Task: estimate the PBE0-D3(BJ) on r2SCAN+rVV10 geometries result for one Ar atom in normal-density SiO2 continuous random network generated by bond switching (deepest energy well in a single cell, centered 2.89 Å from the closest atom of the undisturbed matrix, with a closest contact of 2.98 Å between Ar and O) (remark: not checked against measurements; the glass is a bond-switching model).
Answer: solution energy E_sol (gas-phase reference, negative = bound) -0.12 eV